First-principles data

Formula	Symmetry	Case	Theory	Calculated band gap [eV]
PbSbAsO6	P312	-	DFT (PBEsol)	2.0
Sb₄S₃Te₃	Cm, No. 8	ultrathin sheet, 1L nanosheet	HSE06@PBE	1.0
Hf₂SiGeTe₈	Cm, No. 8	-	PBE+D3(BJ)	0.2
Zn₂SSe	P3m1, No. 156	-	HSE06@PBE	2.4